Simulation summary

compound	space group	case	experiment	theory	remark	formation energy from the elements [eV/atom]
B19 WIr	-	-	-	AM05	-	-0.31
W2B	Pbcn, #60	-	W2B (I4/mcm): formation enthalpy = -87 kJ/mol (single crystal)	DFT-PBEsol	-	-0.12
AlSb	P63/mmc	-	AlSb (cubic, F-43m): formation enthalpy = -50.2 kJ/mol (298 K)	hybrid DFT (HSE06)	-	-0.02
V4Mo2MnFe	Pmm2, #25	-	-	DFT-PBEsol	-	-0.17
LaCoBi2	P4/nmm, #129	-	-	MACE-MPA-0 (machine-learned potential)	-	-0.44
LaZrP2	R-3m, #166	-	-	DFT (LDA)	doubtful: it includes the strain energy of another functional's geometry	-1.50
NbPd2	Immm, #71	-	-	MS-PBEl	doubtful: it includes the strain energy of another functional's geometry	-0.48
Co2HfSiGe	P4/mmm	2 + 2 superlattice	-	MACE-MPA-0 (machine-learned potential)	-	-0.59
Ca2PtRhSi2	P-4m2, #115	1:1 superlattice	-	SG4	-	-0.85
HgAsP	I212121	-	-	DFT-PBEsol	-	0.06
TaNbWAl	P4mm, #99	1:1 superlattice	-	DFT (r2SCAN)	-	-0.15
HfTaTe2Se2	Cm, #8	-	-	hybrid DFT (HSE06)	doubtful: it includes the strain energy of another functional's geometry	-0.91
VFe2Si	F-43m	-	-	rMS-RPBEl	doubtful: it includes the strain energy of another functional's geometry	-0.32
ordered In0.75Ga0.25Se0.5S0.5	Pm, #6	-	-	PBEsol+D3	doubtful: it includes the strain energy of another functional's geometry	-0.57
CeAuGe	P63mc, #186	-	-	DFT-PBEsol	-	-0.73
BaSrAu2P2	I-4m2	1 + 1 superlattice	-	optPBE-vdW	doubtful: it includes the strain energy of another functional's geometry	-0.88